Computed values

MnNiSn$_4$ in #97 / BEEF-vdW (remark: doubtful: it includes the strain energy of another functional's geometry) / mixing energy relative to NiSn$_2$ and MnSn$_2$ in the I4/mcm structure: 1.225 meV/atom